Calculated properties

[PBEsol] lone Sb adatom at a square-microfaceted A step on Hf(0001): distance to the nearest Hf atom (at the step's foot) = 2.99 Å, magnitude of its Hirshfeld spin moment (at the step's foot) = 0.00 μB